First-principles data

Crystal	Symmetry	System	Functional	Remark	Result
orthorhombic silicon diphosphide	#55	H interstitial (H<sub>i</sub>)	r2SCAN+rVV10 with HSE06 band edges	-	emission width at 300 K (hole capture at charge -1) 0.33 eV
Ba<sub>4</sub>La<sub>2</sub>Cu<sub>6</sub>O<sub>13</sub>	#69	Ba and La on each other's sites, charge: 0	r²SCAN	-	energy to exchange two nearby atoms 0.97 eV
VOF3	P21/c	(001) surface, ending in F over O	r2SCAN+rVV10	-	filled surface states above valence top 0.17 eV; tensile surface stress averaged over directions 0.0 N/m
ZnV<sub>2</sub>O<sub>6</sub> (zinc metavanadate)	#60	vanadium monovacancy (v<sub>V</sub>), growth conditions giving the lowest defect formation energy	r2SCAN with HSE06 band edges	-	formation energy with Fermi level at valence band top (charge +1) 5.01 eV; formation energy with Fermi level at valence band top (charge 0) 5.71 eV; formation energy with Fermi level at valence band top (charge -1) 7.76 eV; formation energy with Fermi level at valence band top (charge -2) 10.07 eV; formation energy with Fermi level at valence band top (charge -4) 14.93 eV; formation energy with Fermi level at valence band top (charge -5) 18.19 eV
HfO<sub>2</sub> (hafnium(IV) oxide)	-	vacancy-assisted diffusion of substitutional La on Hf sites, polar orthorhombic, charge state -5	r²SCAN	The r2SCAN search in 96 sites also met a path whose top is at only about 2.7 eV; this method missed its lab check	migration barrier (within the (0 1 0) plane) 3.16 eV
Ag<sub>2</sub>CdGeTe<sub>2</sub>Se<sub>2</sub>	#5	(20-1) face, terminated by Te over Ge, from the bulk band edges	HSE06	-	electron affinity 4.8 eV
theta-aluminum(III) oxide	-	Mg-for-Al substitution complexed with an Al monovacancy (Mg<sub>Al</sub>–V<sub>Al</sub>)	HSE06	Mg_Al–v_Al(+2) can rearrange into a lower defect; the host may rearrange around Mg_Al–v_Al(+2); Mg_Al–v_Al can rearrange into a lower defect; the host may rearrange around v_Al(+1)	binding energy (positive if they attract) (Mg_Al(+1) + v_Al(+1) → Mg_Al–v_Al(+2)) 0.68 eV
Ba<sub>2</sub>VN<sub>3</sub>	#64	S-for-N substitution (S<sub>N</sub>), on the 8f position with (x, y, z) = (0, 0.1, 0.37)	r2SCAN with HSE06 band edges	further charges may be stable	unpaired electrons (charge +1) 0.00; unpaired electrons (charge 0) 1
V2AlC MAX phase	P63/mmc	dilute Si solute	r²SCAN	it replaces Al; with a chemical potential of -0.67 eV for the replaced atom	heat of solution from its element -0.62 eV
Mn<sub>3</sub>Co<sub>4</sub>Ga	#139	(110) face, terminated by Mn<sub>3</sub>Ga over 4 Co	r²SCAN	-	work function 3.8 eV
NiSi<sub>2</sub>P<sub>3</sub>	#44	(010) face, terminated by SiP over NiP	r²SCAN	-	outer atoms move out from slab middle (P) 0.46 Å; outer atoms move out from slab middle (Si) -0.59 Å
YCuTeS	#14	Zr-for-Y substitution (Zr<sub>Y</sub>)	DD-RSH-CAM	-	transition level above valence band (+1/0) 0.89 eV; transition level below conduction band (+1/0) 0.28 eV
Sr<sub>2</sub>CoAuN	#123	(001) face, terminated by CoAu over Sr<sub>2</sub>N	r²SCAN	-	work function 4.0 eV
NdBi<sub>2</sub>O<sub>4</sub>Br	#123	Br monovacancy (V<sub>Br</sub>)	DD-RSH-CAM	4f levels left out	transition level above valence band (+1/0) 2.67 eV; transition level below conduction band (+1/0) 0.00 eV
ordered SiSe<sub>0.5</sub>S<sub>1.5</sub>	#8	N-for-Se substitution (N<sub>Se</sub>)	r2SCAN+rVV10 with HSE06 band edges	-	emission width at 300 K (electron capture at charge 0) 0.33 eV
TaHSe<sub>2</sub>	#160	-	HSE06	-	theoretical layer band gap 3.25 eV